1. amorphous SiO2 surface with an OH density of 4.1 nm⁻², bis(tert-butylimido)bis(dimethylamido)molybdenum adsorbed, 1.45 nm² of surface per supercell: transition-state theory on rev-vdW-DF2//r2SCAN+rVV10 (remark: not checked against measurements; one patch of a glass that a learned potential made; the slab has a lower form) Arrhenius activation energy E_a,des for desorption of the intact molecule, T = 250 °C 1.15 eV, base-10 logarithm of the rate constant for desorption of the intact molecule in s⁻¹ at 150 °C 7.5, base-10 logarithm of the rate constant for desorption of the intact molecule in s⁻¹ at 250 °C 10.1, base-10 logarithm of the rate constant for desorption of the intact molecule in s⁻¹ at 350 °C 11.9, base-10 logarithm of the rate constant for desorption of the intact molecule in s⁻¹ at 450 °C 13.1
2. bare W(110), Mo(CO)6 adsorbed on a full inhibitor layer of pyrrole (bound by pyrrole → C4H4N* + ½ H2; 4.7 per nm²), 1.48 nm² cell: transition-state theory on optB88-vdW//r2SCAN+rVV10 (remark: not checked against measurements; with estimated vibrations) Arrhenius activation energy E_a,des for desorption of the intact molecule, T = 250 °C 0.68 eV, base-10 logarithm of the rate constant for desorption of the intact molecule in s⁻¹ at 150 °C 8.2, base-10 logarithm of the rate constant for desorption of the intact molecule in s⁻¹ at 250 °C 9.8, base-10 logarithm of the rate constant for desorption of the intact molecule in s⁻¹ at 350 °C 10.9
3. clean a-HfO2 surface, tetrakis(dimethylamido)hafnium adsorbed, 1.19 nm² of surface per supercell: transition-state theory on r2SCAN+rVV10 (remark: one patch of a glass that a learned potential made; the adsorbed molecule has a nearly broken bond) Arrhenius activation energy E_a,des for desorption of the intact molecule, T = 250 °C 3.75 eV, log10 of the desorption prefactor of the molecularly adsorbed species in s⁻¹ at 250 °C 23.3, base-10 logarithm of the rate constant for desorption of the intact molecule in s⁻¹ at 150 °C -21.4, base-10 logarithm of the rate constant for desorption of the intact molecule in s⁻¹ at 250 °C -12.9, base-10 logarithm of the rate constant for desorption of the intact molecule in s⁻¹ at 350 °C -7.1, base-10 logarithm of the rate constant for desorption of the intact molecule in s⁻¹ at 450 °C -2.9
4. amorphous TiO2 with 4.1 OH per nm², tetrakis(dimethylamido)hafnium adsorbed on a full inhibitor layer of trimethoxy(propyl)silane (bound by Si(nPr)(OMe)3 + H* → SiC5H13O2* + CH4O; 2.0 per nm²), 1.46 nm² cell: transition-state theory on optB88-vdW//r2SCAN+rVV10 (remark: not checked against measurements; one patch of a glass that a learned potential made; with estimated vibrations) Arrhenius activation energy E_a,des for desorption of the intact molecule, T = 250 °C 1.11 eV, base-10 logarithm of the rate constant for desorption of the intact molecule in s⁻¹ at 150 °C 5.8, base-10 logarithm of the rate constant for desorption of the intact molecule in s⁻¹ at 250 °C 8.4, base-10 logarithm of the rate constant for desorption of the intact molecule in s⁻¹ at 350 °C 10.1
5. bare ruthenium(0001), hexafluoroacetylacetone (enol) adsorbed, 1.01 nm² of surface per supercell: transition-state theory on optB88-vdW//r2SCAN+rVV10 (remark: not checked against measurements) Arrhenius activation energy E_a,des for desorption of the intact molecule, T = 250 °C 2.20 eV, base-10 logarithm of the rate constant for desorption of the intact molecule in s⁻¹ at 150 °C -6.4, base-10 logarithm of the rate constant for desorption of the intact molecule in s⁻¹ at 250 °C -1.3, base-10 logarithm of the rate constant for desorption of the intact molecule in s⁻¹ at 350 °C 2.1, base-10 logarithm of the rate constant for desorption of the intact molecule in s⁻¹ at 450 °C 4.5
6. NH2/NH-terminated amorphous Si3N4 (4.3 NH2/nm², 4.3 NH/nm²), TiBr4 adsorbed, 1.16 nm² of surface per supercell: transition-state theory on HSE06-D3(BJ)//r2SCAN+rVV10 (remark: not checked against measurements; includes a surface proton's move; one patch of a glass that a learned potential made; the slab has a lower form) Arrhenius activation energy E_a,des for desorption of the intact molecule, T = 250 °C 2.12 eV, base-10 logarithm of the rate constant for desorption of the intact molecule in s⁻¹ at 150 °C -7.6, base-10 logarithm of the rate constant for desorption of the intact molecule in s⁻¹ at 250 °C -2.7, base-10 logarithm of the rate constant for desorption of the intact molecule in s⁻¹ at 350 °C 0.6, base-10 logarithm of the rate constant for desorption of the intact molecule in s⁻¹ at 450 °C 2.9
7. H-terminated Si0.5Ge0.5(100)-(2×1) (one H per dimer atom), HfCl4 adsorbed, 1.22 nm² of surface per supercell: transition-state theory on optB88-vdW//r2SCAN+rVV10 (remark: not checked against measurements; one random arrangement of the alloy) Arrhenius activation energy E_a,des for desorption of the intact molecule, T = 250 °C 0.50 eV, base-10 logarithm of the rate constant for desorption of the intact molecule in s⁻¹ at 150 °C 10.3, base-10 logarithm of the rate constant for desorption of the intact molecule in s⁻¹ at 250 °C 11.5, base-10 logarithm of the rate constant for desorption of the intact molecule in s⁻¹ at 350 °C 12.2, base-10 logarithm of the rate constant for desorption of the intact molecule in s⁻¹ at 450 °C 12.7
8. bare TiN(100), MoO2Cl2 adsorbed on a full inhibitor layer of ethanethiol (bound by EtSH → C2H5S* + ½ H2; 5.0 per nm²), less one molecule per cell,, 1.78 nm² cell: transition-state theory on r2SCAN+rVV10 (remark: not checked against measurements; its electronic state is in doubt; the inhibitors move aside, over an unknown barrier; with estimated vibrations) Arrhenius activation energy E_a,des for desorption of the intact molecule, T = 400 °C 3.08 eV, log10 of the desorption prefactor of the molecularly adsorbed species in s⁻¹ at 400 °C 19.1, base-10 logarithm of the rate constant for desorption of the intact molecule in s⁻¹ at 250 °C -10.6, base-10 logarithm of the rate constant for desorption of the intact molecule in s⁻¹ at 400 °C -3.9, base-10 logarithm of the rate constant for desorption of the intact molecule in s⁻¹ at 550 °C 0.2
9. bare molybdenum(110), H2O adsorbed on a full inhibitor layer of acetic acid (bound by AcOH → C2H3O* + O* + ½ H2; 3.9 per nm²), 1.54 nm² of surface per supercell: transition-state theory on optB88-vdW//r2SCAN+rVV10 (remark: r2SCAN+rVV10 missed its lab check on layers' densities and losses) Arrhenius activation energy E_a,des for desorption of the intact molecule, T = 250 °C 0.38 eV, base-10 logarithm of the rate constant for desorption of the intact molecule in s⁻¹ at 150 °C 10.5, base-10 logarithm of the rate constant for desorption of the intact molecule in s⁻¹ at 250 °C 11.4, base-10 logarithm of the rate constant for desorption of the intact molecule in s⁻¹ at 350 °C 11.9, base-10 logarithm of the rate constant for desorption of the intact molecule in s⁻¹ at 450 °C 12.3
10. amorphous Al2O3 surface with an OH density of 7.2 nm⁻², tetrakis(dimethylamido)hafnium adsorbed on a full inhibitor layer of butylphosphonic acid (bound by BuPO3H2 + OH* → PC4H10O3* + H2O; 5.4 per nm²), less one molecule per cell,, 1.11 nm² of surface per supercell: transition-state theory on optB88-vdW//r2SCAN+rVV10 (remark: not checked against measurements; one patch of a glass that a learned potential made; the reference layer relaxed to a lower form; the slab has a lower form; with estimated vibrations) Arrhenius activation energy E_a,des for desorption of the intact molecule, T = 250 °C 1.12 eV, base-10 logarithm of the rate constant for desorption of the intact molecule in s⁻¹ at 150 °C 5.8, base-10 logarithm of the rate constant for desorption of the intact molecule in s⁻¹ at 250 °C 8.3, base-10 logarithm of the rate constant for desorption of the intact molecule in s⁻¹ at 350 °C 10.0
11. hydroxylated monoclinic ZrO2(-111), with 4.5 bridging OH per nm², tetrakis(dimethylamido)zirconium adsorbed on a full inhibitor layer of (dimethylamino)trimethylsilane (bound by SiMe3(NMe2) + H* → SiC3H9* + C2H7N; 3.0 per nm²), less one molecule per cell,, 1.33 nm² cell: transition-state theory on ωB97M-V//r2SCAN+rVV10 (remark: not checked against measurements; with estimated vibrations) Arrhenius activation energy E_a,des for desorption of the intact molecule, T = 250 °C 1.39 eV, base-10 logarithm of the rate constant for desorption of the intact molecule in s⁻¹ at 150 °C 6.6, base-10 logarithm of the rate constant for desorption of the intact molecule in s⁻¹ at 250 °C 9.8, base-10 logarithm of the rate constant for desorption of the intact molecule in s⁻¹ at 350 °C 12.0
12. bare platinum(111), tetrakis(dimethylamido)hafnium adsorbed on a full inhibitor layer of aniline (bound by aniline → aniline*; 1.8 per nm²), less one molecule per cell,, 1.67 nm² of surface per supercell: transition-state theory on optB88-vdW//r2SCAN+rVV10 (remark: not checked against measurements; with estimated vibrations) Arrhenius activation energy E_a,des for desorption of the intact molecule, T = 250 °C 2.18 eV, base-10 logarithm of the rate constant for desorption of the intact molecule in s⁻¹ at 150 °C -3.1, base-10 logarithm of the rate constant for desorption of the intact molecule in s⁻¹ at 250 °C 1.9, base-10 logarithm of the rate constant for desorption of the intact molecule in s⁻¹ at 350 °C 5.3
13. disordered RuO2/Ru(0001) with 3.8 OH nm⁻², a stand-in for ruthenium's native oxide, MoCl5 adsorbed on a full inhibitor layer of bis(dimethylamino)dimethylsilane (bound by SiMe2(NMe2)2 + H* → SiC4H12N* + C2H7N; 1.9 per nm²), 1.57 nm² of surface per supercell: transition-state theory on r2SCAN+rVV10 (remark: not checked against measurements; one patch of a glass that a learned potential made; the adsorbed precursor is ionized, so this holds only at about one per cell; with estimated vibrations) Arrhenius activation energy E_a,des for desorption of the intact molecule, T = 400 °C 0.84 eV, log10 of the desorption prefactor of the molecularly adsorbed species in s⁻¹ at 400 °C 16.8, base-10 logarithm of the rate constant for desorption of the intact molecule in s⁻¹ at 250 °C 8.7, base-10 logarithm of the rate constant for desorption of the intact molecule in s⁻¹ at 400 °C 10.5, base-10 logarithm of the rate constant for desorption of the intact molecule in s⁻¹ at 550 °C 11.7
14. amorphous MoO3 with 4.1 OH per nm² (a model of molybdenum's native oxide), bis(acetylacetonato)dioxomolybdenum adsorbed, 1.46 nm² cell: transition-state theory on optB88-vdW//r2SCAN+rVV10 (remark: not checked against measurements; one patch of a glass that a learned potential made) Arrhenius activation energy E_a,des for desorption of the intact molecule, T = 250 °C 1.85 eV, base-10 logarithm of the rate constant for desorption of the intact molecule in s⁻¹ at 150 °C -2.9, base-10 logarithm of the rate constant for desorption of the intact molecule in s⁻¹ at 250 °C 1.3, base-10 logarithm of the rate constant for desorption of the intact molecule in s⁻¹ at 350 °C 4.2, base-10 logarithm of the rate constant for desorption of the intact molecule in s⁻¹ at 450 °C 6.2
15. amorphous Ta2O5 surface with an OH density of 4.7 nm⁻², tricarbonyl(trimethylenemethane)ruthenium adsorbed on a full inhibitor layer of butanethiol (bound by BuSH + OH* → C4H9S* + H2O; 3.1 per nm²), 1.27 nm² of surface per supercell: transition-state theory on r2SCAN+rVV10 (remark: not checked against measurements; one patch of a glass that a learned potential made; the slab has a lower form; with estimated vibrations) Arrhenius activation energy E_a,des for desorption of the intact molecule, T = 250 °C 0.58 eV, log10 of the desorption prefactor of the molecularly adsorbed species in s⁻¹ at 250 °C 17.6, base-10 logarithm of the rate constant for desorption of the intact molecule in s⁻¹ at 150 °C 10.6, base-10 logarithm of the rate constant for desorption of the intact molecule in s⁻¹ at 250 °C 12.0, base-10 logarithm of the rate constant for desorption of the intact molecule in s⁻¹ at 350 °C 12.9
16. bare copper(111), MoCl5 adsorbed on a full inhibitor layer of acetylacetone (enol) (bound by Hacac → C5H7O2* + ½ H2; 2.7 per nm²), 1.48 nm² of surface per supercell: transition-state theory on optB88-vdW//r2SCAN+rVV10 (remark: not checked against measurements; the inhibitors move aside, over an unknown barrier; with estimated vibrations) Arrhenius activation energy E_a,des for desorption of the intact molecule, T = 400 °C 3.02 eV, base-10 logarithm of the rate constant for desorption of the intact molecule in s⁻¹ at 250 °C -11.5, base-10 logarithm of the rate constant for desorption of the intact molecule in s⁻¹ at 400 °C -5.0, base-10 logarithm of the rate constant for desorption of the intact molecule in s⁻¹ at 550 °C -0.8
17. amorphous InGaZnO4 with 6.9 OH per nm², MoO2Cl2 adsorbed on a full inhibitor layer of (dimethylamino)trimethylsilane (bound by SiMe3(NMe2) + H* → SiC3H9* + C2H7N; 3.4 per nm²), less one molecule per cell,, 1.16 nm² cell: transition-state theory on r2SCAN+rVV10 (remark: not checked against measurements; one patch of a glass that a learned potential made; the slab has a lower form; with estimated vibrations) Arrhenius activation energy E_a,des for desorption of the intact molecule, T = 400 °C 1.28 eV, log10 of the desorption prefactor of the molecularly adsorbed species in s⁻¹ at 400 °C 17.0, base-10 logarithm of the rate constant for desorption of the intact molecule in s⁻¹ at 250 °C 4.6, base-10 logarithm of the rate constant for desorption of the intact molecule in s⁻¹ at 400 °C 7.4, base-10 logarithm of the rate constant for desorption of the intact molecule in s⁻¹ at 550 °C 9.1